HSE06+D3 run on monoclinic GeIBr2 (space group C2/m, monoclinic), external pressure of 4 GPa finished: lowest optical phonon frequency at Γ (imaginary shown as negative) = 29.50 cm-1
Stillinger-Weber (force field) run on orthorhombic Cd7S4Te2Se (space group Imm2, orthorhombic) finished: arithmetic mean of the Voigt and Reuss shear moduli = 31.35 GPa, Young's modulus (Voigt–Reuss–Hill average) = 78.73 GPa, maximum phonon frequency at Γ (simulation cell) = 367.0 cm-1, E_mix (ref. Cd7S4Se3 and Cd7S4Te3, both Imm2) = 1.118 meV per atom, ν_VRH = 0.256, speed of sound (longitudinal, polycrystalline) = 4.219 km/s
rev-vdW-DF2 run on Si3GeS4Se4 (space group Imm2) (remark: doubtful) finished: hole conductivity effective mass (directional harmonic mean) = 1.104 m_0
rev-vdW-DF2 run on trigonal In3Ag2 (space group P-3m1, trigonal) (remark: without LO-TO splitting) finished: highest optical phonon frequency at Γ = 129 cm-1
PET-OMAD-S (machine-learned potential) run on rhombohedral Sn4Cu2In (space group R-3m, rhombohedral), under biaxial strain of -1% in the (11-20) plane finished: lowest optical phonon frequency at Γ (imaginary shown as negative) = 52.94 cm-1
PBEsol run on rhombohedral SnZnAs2 (space group R3m, rhombohedral) finished: lowest optical phonon frequency at Γ (imaginary shown as negative) = 44.51 cm-1, average lattice thermal conductivity at 300 K = 13.24 W/m-K, basal-plane (⊥ c) lattice thermal conductivity at T = 300 K = 15.43 W/m-K, κ_L along the c axis at 300 K = 8.868 W/m-K, orientation-averaged phonon thermal conductivity at 300 K for isotopically pure material = 13.59 W/m-K [experiment: SnZnAs2 (I-42d): thermal conductivity 7.4 W/(m K) (298 K); SnZnAs2 (chalcopyrite, I-42d): thermal conductivity 15 W/(m K) (300 K)]
HSE06+D3(BJ) run on orthorhombic Bi2Se3 (space group Pnma, orthorhombic) finished: calculated energy gap = 1.40 eV [experiment: Bi2Se3 (tetradymite, R-3m): band gap 0.27 eV (298 K)]
HISS run on AuIn2 (space group Fm-3m), +0.8% uniaxial strain along [111] finished: lowest optical phonon frequency at Γ (imaginary shown as negative) = 113.3 cm-1
PBEsol run on tetragonal AlCu2BaS4 (space group I-42m, tetragonal) finished: elastic constant C33 = 68.86 GPa, elastic constant C44 = 21.61 GPa, ν_VRH = 0.348, speed of sound (longitudinal, polycrystalline) = 4.764 km/s, transverse sound velocity v_t of the polycrystalline aggregate = 2.300 km/s, elastic Debye temperature θ_D = 282.4 K
r²SCAN+D3(BJ) run on monoclinic ZrS3 (space group P21/m, monoclinic), +2.25% uniaxial deformation along [100] finished: E(ε) − E(0) = 3.067 meV per atom, tension-positive uniaxial stress = 2.123 GPa
HSE06 run on orthorhombic ZnNiHf4 (space group Cmmm, orthorhombic) finished: formation enthalpy = -0.21 eV per atom
r2SCAN run on rhombohedral CuLiSc2O4 (space group R-3m, rhombohedral), (2,2) superlattice finished: formation enthalpy = -2.87 eV per atom
MACE-MPA-0 (machine-learned potential) run on monoclinic Zn2CaSr2P4 (space group C2/m, monoclinic) finished: cell volume per atom = 22.3 Å^3/atom
PET-OMAD-S (machine-learned potential) run on In2GaAlO6 (space group P-6m2) finished: incompressibility = 184 GPa
HSE06 run on InAlPAs (space group Pmm2), -1.5% uniaxial strain along [001] (remark: without LO-TO splitting) finished: highest optical phonon frequency at Γ = 415 cm-1
r²SCAN+rVV10 run on Sc3BiSeTe5 (space group Cm), +1% biaxial strain in the (100) plane finished: lattice parameter a = 20.39 Å, b-axis length = 4.154 Å, c lattice constant = 7.284 Å, ρ = 5.747 g cm⁻³, mean nearest-neighbour (NN) spacing = 2.880 Å, shortest bond length from Se to its first coordination sphere = 2.865 Å